Simulation summary

SnGe7Pb4 in Cm by PET-MAD-S 1.6 (machine-learned potential) => bulk modulus B 48 GPa